Calculated properties

GAM predicts that Ca3ZnIn4N4 (I4mm) (remark: doubtful: the cell and its end members may not have kept one structure) has a mixing enthalpy with respect to P4/nmm CaInN and P4/nmm ZnInN of 25.08 meV/atom.